Zr5Pb3 (P63/mcm, #193), neutral lead vacancy (VPb), Pb-rich environment, 32 atoms per supercell; DFT-HSE06 (remark: doubtful: it includes the strain energy of another functional's geometry); defect formation energy 3.7 eV
Hf2TaS2Se4 (P3m1, #156), neutral tantalum vacancy (VTa), 36-atom cell, chemical potentials of the pure elements; r2SCAN+D3(BJ); defect formation energy 3.2 eV